| crystal | symmetry | system | method | total magnetization of the cell [Bohr magnetons] | maximum local spin moment [Bohr magnetons] |
|---|---|---|---|---|---|
| LiFeSiO4 | Pc | neutral O vacancy (site 2 of 4), 28-atom cell | r2SCAN+rVV10 | 20 | 3.891 |